DFT results

PBEsol on HSE06 geometries predicts that S on O's site next to Ti on Hf's site in monoclinic HfO2 in P21/c (charge +1, spin 1/2, on the O site with 3 Hf at a mean 2.08 Å, about C1 symmetry, nucleus: Hf with 6 O at 2.03 to 2.21 Å and 1 S at 2.87 Å, 2.87 Å from the atom with the most spin) (remark: this charge is never the stable one) has a N↑ − N↓ in the atom's Voronoi cell of 0.037 electrons.
PBEsol on HSE06 geometries predicts that the N_C-B_C complex in zinc-blende SiC (3C polytype, charge +1, spin 1/2, about Cs symmetry, nucleus: Si with 3 C at 1.89 Å and 1 B at 1.94 Å, 1.94 Å from the atom with the most spin) has a N↑ − N↓ in the atom's Voronoi cell of 0.005 electrons.